At the r²SCAN level, diffusion of the interstitial C along the (211) twin boundary in C11b WSi2 (remark: not checked against measurements; some host atoms leave their sites in the lowest form) shows an energy barrier to migration along [1-20] of 1.66 eV, an energy barrier to migration along [21-5] of 1.66 eV, a minimum migration barrier over directions, relative to the bulk value of 0.78 eV and a migration barrier in the easiest direction minus the bulk's, plus the segregation energy of -2.01 eV.

According to RPBE on r2SCAN geometries, vacancy-mediated migration of zinc in hexagonal vanadium mononitride [P-6m2, No. 187] (substituting for V, as a complex with a vacant V site) (remark: not checked against measurements; a structure wasn't relaxed in its final electronic state; activation energies built on it missed their lab check) has an E_m in the (001) plane of 2.52 eV, an upper bound on the migration barrier for three-dimensional diffusion of 2.92 eV and a highest saddle-point energy for solute jumps, relative to the most stable solute–vacancy pair of 1.00 eV.

At the RPBE on r2SCAN geometries level, Fe migration by the interstitial mechanism in TiB2 [P6/mmm] (remark: not checked against measurements) shows an E_m in the (001) plane of 0.21 eV and a 3D migration barrier of 1.95 eV.

According to RPBE on r2SCAN geometries, Ge migration by the vacancy mechanism in Mo3Al [Pm-3n] (starting from Ge on Mo's site and a vacancy of Mo, whose lowest pair has Ge moved to Al's site) (remark: not checked against measurements; an upper bound; activation energies built on it missed their lab check) has a 3D migration barrier of 2.94 eV and a highest saddle-point energy for solute jumps, relative to the most stable solute–vacancy pair of 1.83 eV.

At the r²SCAN level, in-plane migration of the substitutional Ge plus Ni-site vacancy pair along the Σ3 (111)[1-10] symmetric tilt boundary of NiAl with the CsCl structure (remark: not checked against measurements; a path might leave an antisite behind; a lower path may exist) shows an energy barrier to migration along [1-10] of 2.40 eV, an energy barrier to migration along [11-2] of 2.40 eV, a minimum migration barrier over directions, relative to the bulk value of -0.46 eV and a migration barrier in the easiest direction minus the bulk's, plus the segregation energy of -1.81 eV.

According to RPBE, diffusion of the interstitial O along the coherent interface of C54 TiSi2(001) with O-terminated α-quartz SiO2(0001) (surface cells 1:1, twist θ = 0.1°, ε(SiO2) = -2.9% and -3.4%, a < b < c) (remark: the same calculation in r2SCAN missed its lab check; an idealized interface) has an energy barrier to migration along [110] of 1.65 eV, an E_m (in-plane, ⊥ [110]) of 1.65 eV, a minimum migration barrier over directions, relative to the bulk value of 1.30 eV and a migration barrier in the easiest direction minus the bulk's, plus the segregation energy of -1.43 eV.

At the PBEsol on r2SCAN geometries level, vacancy-mediated migration of palladium in hexagonal niobium disilicide [P6222, No. 180] (substituting for Nb, as a complex with a vacant Nb site) (remark: not checked against measurements; an upper bound; activation energies built on it missed their lab check) shows an activation energy for migration in the [001] direction of 4.83 eV, an upper bound on the migration barrier for three-dimensional diffusion of 5.01 eV and a highest saddle-point energy for solute jumps, relative to the most stable solute–vacancy pair of 3.90 eV.

According to HSE06 on r2SCAN geometries, Si_{i} diffusion in hexagonal niobium diboride [P6/mmm, No. 191] (remark: not checked against measurements; a hybrid on so coarse a k-mesh is unreliable in a metal) has an E_m in the (001) plane of 3.61 eV.

At the RPBE on r2SCAN geometries level, Cd_{i} diffusion in hexagonal pentatitanium trisilicide [P63/mcm, No. 193] (remark: not checked against measurements; a structure wasn't relaxed in its final electronic state) shows an activation energy for migration in the [001] direction of 1.33 eV, an upper bound on the migration barrier for three-dimensional diffusion of 4.06 eV, a solution energy at the highest saddle point, relative to bulk Cd of 3.76 eV, a ΔE (true interstitial − most stable form, on a host atom's site) of 0.53 eV and a migration barrier for purely interstitial diffusion, without occupying a host lattice site of 0.80 eV.

According to r²SCAN, vacancy-mediated migration of scandium in hexagonal zirconium [P63/mmc, No. 194] (substituting for Zr, as a complex with a vacant Zr site) (remark: not checked against measurements) has an E_m in the (001) plane of 0.75 eV, an upper bound on the migration barrier for three-dimensional diffusion of 0.76 eV, a highest saddle-point energy for solute jumps, relative to the most stable solute–vacancy pair of 0.75 eV and a solute–vacancy binding energy (positive = attractive) of -0.01 eV.